Calculated properties

(101) surface of α-cristobalite SiO2 with a single-silanol density of 4.9 nm⁻², C atom (in C4H10AlO; bonded to H, O and 2 C) of the adsorbed product of the step O-H* + AlMe2(OiPr) → O-AlMe(OiPr)* + CH4, surface coverage 0.61 nm⁻²
functional: r²SCAN+rVV10
remark: the product may have lower forms
C-H bond distance: 1.10 Å
C-O bond distance: 1.43 Å
C–C bond length: 1.52 Å
Δz above the uppermost heavy atom of the adsorbate-free surface: 2.1 Å

bare copper(111), inhibitor layer of phenol (bound by phenol → C6H5O* + ½ H2), 1.48 nm² of surface per supercell
functional: r²SCAN+rVV10
remark: this method missed its lab check on layers' densities and losses; the full layer is bonded otherwise than a lone molecule
incremental reaction energy per molecule from 4 to 4.7 molecules per nm²: -0.79 eV
incremental reaction energy per molecule from 4.7 to 5.4 molecules per nm²: -0.01 eV

SiC (silicon carbide) (P63mc), one N atom replacing one Si atom at the (5,3)-type triple Shockley SF on (0001), charge state +1 in 4H, measured from its bulk cubic site on whichever side of the polar fault is lower in energy, Zhdanov numbers listed towards the Si-terminated face
functional: PBEsol on rescaled r²SCAN geometries (VASP)
remark: not checked against measurements; uncertain by about 0.01 eV from the potential step across the fault
site energy at 0.9 Å from the fault center toward the anion face (cubic stacking): 0.190 eV
relative energy of the site with local hexagonal stacking 1.6 Å from the fault midplane on the cation-face side: 0.249 eV
site energy at 3.5 Å from the fault center toward the anion face (cubic stacking): 0.114 eV

gaseous HfH(NMe2)3⁺, doublet, cation of: tris(dimethylamido)hydridohafnium
functional: ωB97X-D3(BJ)
minimum Hirshfeld-partitioned net spin population of an N(CH₃)₂ ligand: 0.02
maximum Hirshfeld spin population on a single dimethylamido ligand: 0.89

InGaZnO4 (IGZO) (P2/m), Sn–F complex (Sn_Ga–F_i), Ga and Zn ordered in rows, charge +1, spin 1/2, about Cs symmetry, nucleus: Ga with 5 O at 1.90 to 2.01 Å, 2.01 Å from the atom with the most spin
functional: r²SCAN on HSE06 geometries
remark: the isotropic part lacks core polarization; in a test radical the isotropic part was over 25% off the all-electron value
gallium-69 contact hyperfine constant: -102 MHz
axial hyperfine coupling constant b of ⁶⁹Ga (with A∥ = a + 2b): -2.22 MHz

hydrogen interstitial in a-In2O3, 180-atom supercell, sample 4, E_F at the CBM, referenced to ½H2
functional: DD-PBE0
remark: a learned potential made the glass; not checked against measurements
formation energy E^f[X^q] of the lowest-energy site, q = +1: -1.46 eV
minimum formation energy across sites in the -1 charge state, excluding non-hydride configurations at -1: 0.34 eV

gaseous MoH(CO)2, name: dicarbonylhydridomolybdenum
functional: ωB97X-D3(BJ)
Hirshfeld charge of the molybdenum atom: 0.48 e
Hirshfeld charge of the hydrogen atom: -0.14 e
Hirshfeld charge q(CO) of each carbonyl ligand: -0.17 e
Hirshfeld ρ_s(Mo): 0.82
Hirshfeld ρ_s(H): 0.01
spin population per CO ligand (Hirshfeld): 0.08

ordered Hf0.5Zr0.5O2 (Pc), N in an interstitial position, polar orthorhombic phase, Hf and Zr in alternate (001) planes, charge +2, spin 1/2, about C1 symmetry, nucleus: Hf with 7 O at 2.07 to 2.30 Å, 3.09 Å from the atom with the most spin
functional: r²SCAN on HSE06 geometries
remark: the isotropic part lacks core polarization
A_iso(¹⁷⁷Hf): 25.4 MHz
axial part (A∥ − A_iso)/2 of the ¹⁷⁷Hf hyperfine tensor: 3.31 MHz